First-principles data

Si-N bond scission by aqueous HF in Si(OH)₃-NHSiH₃ (a model cluster for Si3N4) (6 further explicit waters, etchant at 1 mol/L, associative path) was studied in ωB97M-V/SMD//B3LYP-D4 (remark: this method missed its lab check; ωB97M-V's Si-N barriers are far below those from measured etch rates), where its ΔE‡_elec(gas) contribution to ΔG‡ (25 °C) equals -41.0 kJ/mol, its contribution of implicit solvation to the free energy of activation at 25 °C equals 5.5 kJ/mol, its contribution of the zero-point energy change to the free energy of activation at 25 °C equals 22.9 kJ/mol, its thermal correction to ΔH‡ at 25 °C (ZPE not included) equals -3.0 kJ/mol and its activation entropy term −TΔS‡ at 25 °C equals 61.1 kJ/mol.